{"compound": "Cu(111) (clean) vs. a-SiO2 (4.1 OH nm⁻²)", "system": "initial uptake of tetrakis(tert-butoxo)hafnium after the inhibitor bis(dimethylamino)dimethylsilane (100 Pa; a layer with a one-molecule gap in each cell wherever it stays), 10 Pa precursor partial pressure", "method": "transition-state theory on r2SCAN+rVV10 (no better than guessing on published processes)", "remark": "this method missed its lab check on sticking probabilities; first steps on ideal surfaces, not a film's selectivity; one patch of a glass that a learned potential made; the limits are for a further step that takes 1 s or no time; the slab has a lower form; this approach missed its lab check on selectivity; uptake on SiO2 may be too high", "lower bound on log10 of the ratio of uptake rates, Cu(111) to SiO2, at 350 °C": 1.7, "upper estimate of log10 of the uptake rate on Cu(111) relative to SiO2 at 350 °C": 5.4}